DFT results

orthorhombic Hf₃N₄ in Cmcm, (001) facet | DFT-r2SCAN | ionization potential: 5.57 eV
tetragonal ordered Cd₀.₅Zn₀.₅Se in P4̄m2, (112) facet | DFT-r2SCAN | ionization potential: 5.95 eV
orthorhombic AlGeP in Imm2, (100) facet | r²SCAN+rVV10 | ionization potential: 5.05 eV
Mg5ZnN4 in Pmmn, (021) surface | DFT-r2SCAN | ionization potential: 2.56 eV
orthorhombic Ti₂Sn₃O₁₀ in Cmm2, (010) facet | r²SCAN+rVV10 | ionization potential: 7.83 eV
rhombohedral GdAgSe₂ in R3̄m, (0001) facet | DFT-r2SCAN | ionization potential: 5.14 eV
hexagonal AuScO₂ in P6₃/mmc, (101̄0) facet | DFT-r2SCAN | ionization potential: 5.22 eV
spinel CdFe2O4 in Fd-3m, (311) surface | r²SCAN+U | ionization potential: 5.32 eV